Calculated properties

Task: estimate the r2SCAN meta-GGA result for Ti5CuAlC3 (R3m).
Answer: maximum local magnetic moment 0.12 Bohr magnetons, μ0M 0.06 T, absolute DOS spin polarization at EF 16 % and energy of the lowest non-ferromagnetic order relative to the ferromagnetic state 5 meV per magnetic atom

Q: What does DFT-LDA give for URe2B2C (Immm, orthorhombic)?
A: The TDDFT absorption depth at 30.4 nm is 27.5 nm, the TDDFT absorption depth at 58.4 nm is 6.8 nm, the TDDFT reflectance at 30.4 nm is 1.05 % and the TDDFT reflectance at 58.4 nm is 19.2 %.